First-principles data

a two-atom system of uncharged P and As in free space (lowest state identified, atoms colliding head-on, vs. initial relative kinetic energy) was studied in scalar-relativistic LDA (remark: not checked against measurements), where its internuclear separation at closest approach for E = 1 eV equals 1.535 Å, its internuclear separation at closest approach for E = 3 eV equals 1.491 Å, its internuclear separation at closest approach for E = 10 eV equals 1.382 Å, its internuclear separation at closest approach for E = 30 eV equals 1.207 Å, its internuclear separation at closest approach for E = 100 eV equals 0.943 Å and its internuclear separation at closest approach for E = 300 eV equals 0.709 Å. a two-atom system of uncharged Rb and Pt in free space (lowest state identified, atoms colliding head-on, vs. initial relative kinetic energy) was studied in scalar-relativistic r2SCAN (remark: not checked against measurements), where its internuclear separation at closest approach for E = 300 eV equals 0.949 Å, its internuclear separation at closest approach for E = 1000 eV equals 0.707 Å and its internuclear separation at closest approach for E = 3000 eV equals 0.518 Å. Within scalar-relativistic CCSD(T), a two-atom system of uncharged Cr and Cs in free space (lowest state identified, atoms colliding head-on, vs. initial relative kinetic energy) (remark: not checked against measurements) is found to have an internuclear separation at closest approach for E = 10 eV of 1.736 Å, an internuclear separation at closest approach for E = 100 eV of 1.132 Å, an internuclear separation at closest approach for E = 1000 eV of 0.619 Å and an internuclear separation at closest approach for E = 3000 eV of 0.4416 Å. a two-atom system of uncharged Li and Fe in free space (lowest state identified, atoms colliding head-on, vs. initial relative kinetic energy) was studied in scalar-relativistic Hartree-Fock (remark: not checked against measurements), where its internuclear separation at closest approach for E = 3000 eV equals 0.1493 Å. Within scalar-relativistic r2SCAN, a two-atom system of uncharged Be and Mo in free space (lowest state identified, atoms colliding head-on, vs. initial relative kinetic energy) (remark: not checked against measurements) is found to have an internuclear separation at closest approach for E = 1 eV of 1.779 Å, an internuclear separation at closest approach for E = 3 eV of 1.578 Å, an internuclear separation at closest approach for E = 10 eV of 1.278 Å, an internuclear separation at closest approach for E = 30 eV of 1.015 Å, an internuclear separation at closest approach for E = 100 eV of 0.764 Å and an internuclear separation at closest approach for E = 300 eV of 0.544 Å.